{"formula": "hcp Cu(101̄0) surface", "case": "6.6 Å film", "xc": "WC", "density of states N(E) averaged over approximately EF ± 0.2 eV [states/eV per atom]": 0.374}
{"formula": "Ge₃Si₅Sn₆", "sg": "P1", "case": "Al_Sn defect (site 5 of 6), 1 in 12", "xc": "MACE-MPA-0 (machine-learned potential)", "substitutional energy [eV]": 0.2}
{"formula": "NbO₄Zr", "sg": "P4̄m2", "case": "neutral Zr_Nb defect, 24-atom cell", "xc": "PBEsol", "density of states N(E) averaged over approximately EF ± 0.4 eV [states/eV per atom]": 0.413}
{"formula": "CaLa₃Sn₂", "sg": "P3̄m1", "xc": "PET-MAD-S 1.6 (machine-learned potential)", "bulk modulus B0 [GPa]": 45}
{"formula": "Al₂CeGa₂", "sg": "I4/mmm", "xc": "PBE", "a-axis lattice constant [Å]": 4.198, "c-axis length [Å]": 11.32, "density [g/cm^3]": 5.551, "average nearest-neighbour interatomic distance [Å]": 2.696, "minimum interatomic distance [Å]": 2.504}
{"formula": "GeSc₂Se₂Te₂(100) surface", "sg": "Imm2", "case": "5.6 Å film", "xc": "PBEsol", "calculated Eg [eV]": 0.5}
{"formula": "AgMg", "sg": "P4/mmm", "case": "under +1.5% of biaxial strain in the (001) plane", "xc": "PBE", "a-axis lattice constant [Å]": 3.383, "c-axis length [Å]": 3.278}
{"formula": "Hf₂S₅SeZr", "sg": "P3m1", "xc": "PBE+D3(BJ)", "calculated widest gap in the density of states around EF [eV]": 0.384, "calculated HOMO-LUMO gap [eV]": 0.384}
{"formula": "O₄SiZr", "case": "(001)-oriented film, about 8 Å thick, with Se for the outermost O", "xc": "PBE", "E_vac − E_VBM [eV]": 4.7}
{"formula": "Cu₂Ni(001) surface", "sg": "I4/mmm", "case": "21.1 Å film", "xc": "PW91", "work function [eV]": 4.5}
{"formula": "FeB-type NiY(001) surface", "sg": "Pnma", "case": "8.1 Å film", "xc": "r2SCAN", "calculated Eg [eV]": 0.0}
{"formula": "MoSeTe", "sg": "P6₃mc", "case": "free-standing 2D crystal, 2 layers", "xc": "MS2", "remark": "doubtful", "conduction band minimum below the vacuum level [eV]": 5.0}
{"formula": "ordered Sn₀.₅Ge₀.₅Se", "sg": "Pmc2₁", "case": "free-standing 2D crystal, 1 layer", "xc": "optB88-vdW", "remark": "doubtful", "E_vac − E_VBM [eV]": 4.9}
{"formula": "La₂S₅Sn(100) surface", "sg": "Pbam", "case": "11.9 Å film", "xc": "PBE", "remark": "doubtful: the gap is so narrow that the bands may be crossed or inverted", "calculated smallest direct gap [eV]": 0.261}
{"formula": "ordered In₀.₅Ga₁.₅C₃N₆", "sg": "R3", "xc": "PBEsol", "E_f [eV atom⁻¹]": 0.0}
{"formula": "Al₂CoCu", "sg": "Cmme", "xc": "PBE", "a-axis lattice constant [Å]": 5.020, "length of lattice vector b [Å]": 7.906, "c-axis length [Å]": 5.042, "density [g/cm^3]": 5.857, "average nearest-neighbour interatomic distance [Å]": 2.504, "minimum interatomic distance [Å]": 2.501}
{"formula": "SrHfP2", "sg": "R-3m", "case": "Ba substituting for Sr, 1 in 7", "xc": "PBEsol", "a-axis lattice constant [Å]": 3.860, "c-axis length [Å]": 20.58, "average distance from the impurity site to the 6 nearest atoms [Å]": 3.036, "change in average atomic volume [%]": 1.227}
{"formula": "ordered Al₀.₅Ga₀.₅Sb₀.₂₅As₀.₇₅", "sg": "Cmm2", "xc": "LDA", "aggregate compressional wave velocity VP [km/s]": 5.090, "transverse wave speed cT in a polycrystalline solid [km/s]": 2.930, "Debye temperature from elastic constants [K]": 337.4}
{"formula": "ordered Hf₀.₅Zr₀.₅STe₀.₂₅Se₀.₇₅", "sg": "P1", "xc": "rSCAN", "remark": "doubtful: it includes the strain energy of another functional's geometry", "E_f [eV atom⁻¹]": -1.3}
{"formula": "NiO₄Pt", "sg": "P2/m", "case": "free-standing 2D crystal, 1 layer", "xc": "rev-vdW-DF2", "conduction band minimum below the vacuum level [eV]": 7.0}
{"formula": "ordered Al₀.₅In₀.₅CuO₂(112̄0) surface", "sg": "P3̄m1", "case": "6.2 Å film", "xc": "PBE", "specific surface energy [J m-2]": 0.6}
{"formula": "L11 CoPt", "sg": "R-3m", "case": "Zn substituting for Co, 25% Zn", "xc": "WC", "density of states N(E) averaged over approximately EF ± 0.4 eV [states/eV per atom]": 1.126, "electron spin polarization in an energy window around EF [%]": -55.09, "total magnetic moment per cell [μ_B]": 5.724, "largest on-site spin moment [μ_B]": 1.764}
{"formula": "α-SSn(010) surface", "case": "8.1 Å film", "xc": "HSE06@PBE", "E_vac − E_VBM [eV]": 5.5, "measured": "SSn (Pnma): ionisation energy 4.71 eV (single crystal, 300 K, XPS)"}
{"formula": "AgF₄La(112̄0) surface", "sg": "R3̄m", "case": "6.2 Å film", "xc": "PBEsol", "E_vac − E_VBM [eV]": 5.5}
{"formula": "GeO₆Si₂", "sg": "C2", "case": "Sb_Ge defect, 1 in 4", "xc": "PET-OMat-S (machine-learned potential)", "substitutional energy [eV]": 2.5}
{"formula": "ordered Ga₀.₅Al₀.₅P(112̄0) surface", "sg": "P3m1", "case": "9.7 Å film", "xc": "PBE0@PBE", "conduction band minimum below the vacuum level [eV]": 3.4}
{"formula": "FeB-type TiSi", "sg": "Pnma", "case": "(100) surface, 9.8 Å film", "xc": "PBEsol", "density of states N(E) averaged over approximately EF ± 0.2 eV [states/eV per atom]": 0.587}
{"formula": "ordered In₀.₈Al₀.₂As₀.₄Sb₀.₆", "sg": "Cm", "xc": "PBEsol", "remark": "doubtful", "Debye temperature from elastic constants [K]": 223.1}
{"formula": "AuPt(101̄0) surface", "sg": "R3̄m", "case": "4.1 Å film", "xc": "PBEsol", "average nearest-neighbour interatomic distance [Å]": 2.694, "z_max − z_min of the slab's atomic positions [Å]": 2.639, "minimum interatomic distance [Å]": 2.626}
{"formula": "rhombohedral Bi", "sg": "R-3m", "case": "(11-20) surface, 11.5 Å film", "xc": "PBE", "remark": "doubtful", "density of states N(E) averaged over approximately EF ± 0.2 eV [states/eV per atom]": 0.128}
{"formula": "ordered In₀.₅Ga₀.₅S", "sg": "P6₃mc", "case": "free-standing 2D crystal, 3 layers", "xc": "RPBE+D3", "remark": "doubtful", "E_vac − E_VBM [eV]": 6.2}
{"formula": "thortveitite-type Mg2As2O7", "sg": "C2/m", "case": "P substituting for O (site 2 of 3), 4.76% P", "xc": "PBE", "a-axis lattice constant [Å]": 6.827, "length of lattice vector b [Å]": 8.674, "c-axis length [Å]": 4.942, "average distance from the impurity site to the 2 nearest atoms [Å]": 2.243, "change in average atomic volume [%]": 4.320}